DFT results

| Crystal | Case | Functional | Interatomic distance R(Ta-N) for the bond cleaved during the reaction [Å] | MBO of the Ta–N bond that breaks in the reaction | Interatomic distance R(H-Si) for the bond cleaved during the reaction [Å] | MBO of the H–Si bond that breaks in the reaction | Ta–Si distance (bond formed in the reaction) [Å] | Mayer bond order (MBO) of the Ta–Si bond created during the reaction |
|---|---|---|---|---|---|---|---|---|
| exit-channel complex of the gas-phase silylation Ta(N(CH$_{3}$)$_{2}$)5 + SiH$_{2}$Cl$_{2}$ ⟶ Ta(N(CH$_{3}$)$_{2}$)4(SiHCl$_{2}$) + HN(CH$_{3}$)$_{2}$ | total electron spin 0 | ωB97X-D3(BJ) | 2.45 | 0.31 | 2.73 | 0.00 | 2.77 | 0.80 |